Compound, Symmetry, System, Method, Remark, Result
trigonal VMo₂CrN₄, "P3m1, trigonal", "point defect Ta_V, 1 in 4", vdW-DF2, doubtful: it includes the strain energy of another functional's geometry, substitution energy E_sub 0.1 eV
O3-NaCoO₂, -, -, PET-OMat-S+D3(BJ) (machine-learned potential), -, volume 9 Å^3/atom
monoclinic SrPb₂O₂Cl₂, "C2/m, monoclinic", "two-dimensional structure, 2 layers", HISS, -, calculated band gap 4.1 eV
tetragonal Y₂GaSi₂, "P4/mbm, tetragonal", "point defect Zn_Ga, 1 in 6", HSE06, -, density of states within about 0.4 eV of the Fermi energy 0.280 states/eV per atom
ilmenite-type ZnSnO₃, -, "point defect Sc_Sn, 12.5% Sc", LDA, -, total spin magnetic moment of the cell 0.997 μB; largest local magnetic moment (spin contribution) 0.105 μB
trigonal CsAgZrF₆, "P312, trigonal", "neutral point defect V_Cs, 54-atom cell, from the pure elements", LDA, doubtful: it includes the strain energy of another functional's geometry, defect formation energy 6.0 eV
SnSb2Te4, R-3m, "Cl substituting for Te (3-fold site), 1 in 16", r²SCAN+rVV10, -, calculated widest gap in the density of states around E_F 0.436 eV; calculated energy gap between occupied and unoccupied states 0.000 eV
rhombohedral In₃GaAl₂N₆, "R3, rhombohedral", "point defect Si_Ga, 1 in 4", r2SCAN, -, substitution energy E_sub 0.0 eV
hexagonal SrAu₂Ga, "P6₃/mmc, hexagonal", "point defect Cd_Au, 1 in 16", MACE-MPA-0 (machine-learned potential), -, substitution energy E_sub 0.5 eV
trigonal Pb₆SSe₂Te₃, "P3m1, trigonal", "neutral point defect V_Pb (site 4 of 6), 36-atom cell, from the pure elements", HSE06, doubtful: it includes the strain energy of another functional's geometry, defect formation energy 2.4 eV
trigonal Mg₆Rh₂Pd, "P3̄m1, trigonal", "(0001) surface plane, 16.9 Å film", PET-OMAD-S (machine-learned potential), -, surface formation energy 1.1 J m⁻²
cubic ZrCd₃, "Pm3̄m, cubic", "neutral point defect Cd_Zr, 32-atom cell", r2SCAN, -, density of states within about 0.4 eV of the Fermi energy 0.656 states/eV per atom
orthorhombic CsRbAu₂O₂, "Immm, orthorhombic", -, optB88-vdW, -, elastic-constant Debye temperature T_D 157.4 K
monoclinic BaYBSe₄, "P2₁/m, monoclinic", "point defect Cl_Se (site 1 of 3), 1 in 16", mBEEF, doubtful: it includes the strain energy of another functional's geometry, substitution energy E_sub -0.4 eV
monoclinic InGa₃As₂Sb₂, "C2, monoclinic", "neutral point defect In_As, 32-atom cell, from the pure elements", optB88-vdW, doubtful: it includes the strain energy of another functional's geometry, defect formation energy 1.8 eV
B20 PdAl, -, "point defect Hf_Pd, 1 in 16", MACE-MPA-0 (machine-learned potential), -, substitution energy E_sub 2.2 eV